y-O7Si2Y2 by derived from the study of a defect (r2SCAN, against HSE06's band edges), and from the study of self-trapping (r2SCAN, with the carrier's self-interaction removed) => reaction energy for replacement of a hole by a proton -1.08 eV